First-principles data

La2C in Fd-3m, #227 was studied in r2SCAN, where its density equals 5.83 g/cm³, its energy above competing phases equals 49 meV/atom, its cohesive energy equals 5.33 eV/atom and its states at Fermi level equals 0.68 per eV per atom.

Within the study of a defect (r2SCAN+rVV10, against HSE06's band edges), S at an interstitial site (S_i) in 3R-molybdenum diselenide is found to have a defect's formation energy in mid-gap, under the growth that favours it of 2.93 eV and an interstitial's formation energy in mid-gap, from its element of 2.57 eV.